According to r2SCAN+rVV10, the (111) surface of Rb2SbCl6 (Fm-3m) (17.5 Å film) has a surface energy of 0.16 J/m2.